ThCr2Si2-type Pd2SrSb2 (112) [I4/mmm], sites: 2 by RPA, on RPBE's structures => RPA adsorption energy of H 0.27 eV, CO adsorption energy (RPA) -0.51 eV, RPA relative adsorption energy E_ad(H) − E_ad(CO) 0.78 eV
NiMgSi (001) [P4/nmm], sites: 1 by RPA, on RPBE's structures => RPA adsorption energy of H -0.30 eV, CO adsorption energy (RPA) -0.38 eV, RPA relative adsorption energy E_ad(H) − E_ad(CO) 0.07 eV